Crystal; Symmetry; System; Method; Bulk modulus [GPa]; expt.
cubic Al₄WTi; F-43m, No. 216; -; EAM (force field); 123; -
trigonal ZrHfS₂Se₂; P3m1, No. 156; 1 + 1 superlattice; rev-vdW-DF2; 39; -
CoIrNi2Cu4; Pm; 1 + 1 superlattice; PET-OMat-S (machine-learned potential); 170; -
zinc-blende GaAs; F-43m; -; r2SCAN meta-GGA; 72; bulk modulus 75.5 GPa (zincblende, 300 K)
NaAuO; Cmme; -; SevenNet-l3i5 (machine-learned potential); 41; -
trigonal Ga₄InAlP₆; P3m1, No. 156; 1 + 1 superlattice; MACE-MPA-0 (machine-learned potential); 79; -
K4Cl2IBr; P2/m; 1 + 1 superlattice; MACE-MPA-0 (machine-learned potential); 16; -
Cd2SeSO8; Amm2; 1 + 1 superlattice; MACE-MPA-0 (machine-learned potential); 51; -